First-principles data

A nanosheet of HfSn₃S₈ (space group C2/m) (1 layer) was studied in PBE+D3(BJ), where its formation energy equals -0.73 eV per atom.